Simulation summary

Formula, Symmetry, System, Method, Remark, Result
TaPd, P4/mmm, -, SevenNet-0 (machine-learned potential), -, enthalpy of formation -0.24 eV per atom
ordered Hg0.5Zn0.5S, Pmc21, "(010) facet, 6.9 Å thick film", hybrid DFT (HSE06), -, E_surf 0.21 J/m2
Sc2Zn, I4/mmm, -, PET-OMat-S (machine-learned potential), -, mean atomic volume 21.1 Å³/atom
La2Co3NiSi4, C222, -, HISS, -, "near-Fermi-level density of states (DOS, window half-width ≈ 0.4 eV) 0.287 states/eV per atom; spin polarization P close to the Fermi level -1.66 %; largest single-site spin moment (m_max) 1.887 μ_B"
Fe2Co2Al, R-3m, "(0001) facet, 12.4 Å thick film", DFT-PBEsol, -, net magnetization 1.50 Bohr magnetons per atom
SrYAgIn, I-4m2, -, DFT-PBEsol, -, "near-Fermi-level density of states (DOS, window half-width ≈ 0.4 eV) 0.634 states/eV per atom"
NbNi9Si2, P4/mmm, "Pd substituting for Ni (site 1 of 4), site fraction 1/36", DFT (r2SCAN), -, "near-Fermi-level density of states (DOS, window half-width ≈ 0.4 eV) 0.517 states/eV per atom"
tantalum arsenide (TaAs), I41md, -, DFT-PBEsol, -, calculated E_gap (HOMO-LUMO) 0.000 eV
TaW2Mo, F-43m, "(110) facet, 9.0 Å thick film", HISS+SOC, -, WF 4.85 eV
NbPt12Al3, P4/mmm, "neutral Pt vacancy (site 4 of 5), 32-atom cell, from the pure elements", DFT (r2SCAN), -, formation energy 1.61 eV
PbCdSe2, C2/m, "Al substituting for Pb (site 1 of 2), 1 in 12", MACE-MPA-0 (machine-learned potential), -, substitution energy -0.36 eV
Cs2SiH6, Fm-3m, -, N12, -, effective mass of electrons 0.45 m_0
ordered PbS0.4Te0.6, R-3m, "Al substituting for Pb (site 1 of 3), site fraction 1/20", DFT (r2SCAN), -, lattice constant a 4.447 Å; lattice constant c 54.02 Å; average bond length at the dopant site (6 nearest neighbors) 2.973 Å; change in cell volume per atom -1.548 %
ordered Mg0.125Cd0.25Zn0.625O, Pm, "neutral Zn vacancy (site 3 of 5), cell size N_atoms = 32", DD-r2SCANH, -, calculated E_gap (HOMO-LUMO) 1.380 eV; cell spin magnetic moment 2 μ_B; largest single-site spin moment (m_max) 0.604 μ_B
YTlSeTe, R3m, "neutral Se interstitial, 28-atom cell", hybrid DFT (HSE06), -, calculated widest DOS gap near the Fermi level EF 1.529 eV; calculated E_gap (HOMO-LUMO) 1.529 eV
U2CoPtSn, Pmc21, -, MS0, doubtful, net magnetization 0.52 Bohr magnetons per atom